[RPBE//rev-vdW-DF2] reaction RuO(dmbd)* → Ru(dmbd)* + O* on Ru(10-11), dmbd: 2,3-dimethylbutadiene: activation barrier from the adsorbed reactant = 0.04 eV
[rev-vdW-DF2] CH3CH(CH3)OH(ads) → CH3C(CH3)OH(ads) + H(ads) on Ir(111) at a CH2CHCH2 precoverage of 2.9 nm⁻², surface cell area 1.03 nm² (remark: this method missed its lab check on clean surfaces' barriers; the layer rearranges into a higher form than its reference, and a lower one may exist): activation barrier from the adsorbed reactant = 1.08 eV, energy of the transition state relative to the gas-phase reactant = 0.49 eV, energy of the transition state less that on the clean surface, both relative to the gas = 0.55 eV
[r²SCAN+rVV10//rev-vdW-DF2] reaction Al(Me-amd)I2* → AlI2* + Me-amd* on Al/Cu-terminated θ-CuAl2(101), Me-amd: N,N'-dimethylacetamidinate (remark: the same calculation in rev-vdW-DF2 missed its lab check; the top lies below the separated reactants or products): activation barrier from the adsorbed reactant = 0.29 eV, energy of the transition state relative to the gas-phase reactant = -1.65 eV
[rev-vdW-DF2] Al(C2H5)(ads) → Al(ads) + C2H5(ads) on RuAl(110) with mixed Al/Ru termination (remark: this method missed its lab check): activation barrier from the adsorbed reactant = 0.83 eV
[optB88-vdW//rev-vdW-DF2] reaction Cu(hfac)(vtms)* → Cu(hfac)* + vtms* on Cu(111), hfac: hexafluoroacetylacetonate, vtms: vinyltrimethylsilane, SiC5H12 (remark: the same calculation in rev-vdW-DF2 missed its lab check; only an estimate, as no saddle converged): activation barrier from the adsorbed reactant = 0.79 eV, energy of the transition state relative to the gas-phase reactant = -0.78 eV
[r²SCAN+rVV10//rev-vdW-DF2] the reaction CH3CH2I* → CH2CH2I* + H* on Rh(111) precovered with 1.9 (Cp) per nm², 1.57 nm² cell (remark: the same calculation in rev-vdW-DF2 missed its lab check on clean surfaces' barriers; only an estimate, as no saddle converged; the slab's lower magnetic state isn't used; further bonds break past the saddle): activation barrier from the adsorbed reactant = 0.72 eV
[optB88-vdW//rev-vdW-DF2] dissociation step *SiFCH3 → *CH3 + *SiF on the (111) facet of Pt (remark: the same calculation in rev-vdW-DF2 missed its lab check): activation barrier from the adsorbed reactant = 0.65 eV
[r²SCAN+rVV10//rev-vdW-DF2] the reaction SiHCl3* → SiCl3* + H* on Co/Si-terminated CoSi(100) precovered with 3.2 Me-amd per nm², 1.56 nm² cell, Me-amd: N,N'-dimethylacetamidinate (remark: the same calculation in rev-vdW-DF2 missed its lab check on clean surfaces' barriers; the layer has a lower arrangement that the search missed; a lower path may have been missed; the saddle is mainly another motion than the bond's breaking; the slab's lower magnetic state isn't used): activation barrier from the adsorbed reactant = 0.50 eV, energy of the transition state relative to the gas-phase reactant = -0.09 eV
[optB88-vdW//rev-vdW-DF2] SiIN(CH3)2* → N(CH3)2* + SiI* on Si-terminated Mo5Si3(110) (remark: the same calculation in rev-vdW-DF2 missed its lab check): activation barrier from the adsorbed reactant = 0.93 eV
[rev-vdW-DF2] elementary step AlH(CH3)2* → Al(CH3)2* + H* on Al3Sc(111) (Al/Sc termination, Cl precoverage 8.6 nm⁻²), surface cell area 1.16 nm² (remark: this method missed its lab check on clean surfaces' barriers; the saddle has no imaginary mode on a rigid slab; the layer rearranges into a higher form than its reference, and a lower one may exist): activation barrier from the adsorbed reactant = 0.05 eV
[optB88-vdW//rev-vdW-DF2] reaction Ti(N(CH3)2)2Cl2* → Ti(N(CH3)2)Cl2* + N(CH3)2* on Al-terminated γ-TiAl(110) precovered with 5.8 C2H5 per nm², surface cell area 1.37 nm² (remark: the same calculation in rev-vdW-DF2 missed its lab check on clean surfaces' barriers; the surface itself rearranges; the layer rearranges into a higher form than its reference, and a lower one may exist; may include a further rebuilding of the surface; only an estimate, as no saddle converged): activation barrier from the adsorbed reactant = 3.24 eV, energy of the transition state relative to the gas-phase reactant = 2.43 eV
[rev-vdW-DF2] elementary step Mo(CH2CHCHCH2)3* → Mo(CH2CHCHCH2)2* + CH2CHCHCH2* on Mo(110) at an O precoverage of 11.4 nm⁻², surface cell area 1.75 nm² (remark: this method missed its lab check on clean surfaces' barriers; the layer has a lower arrangement that the search missed; the barrier may be far too high, as the path may not begin at the reactant's lowest pose; the layer rearranges into a higher form than its reference, and a lower one may exist; only an estimate, as no saddle converged): activation barrier from the adsorbed reactant = 2.10 eV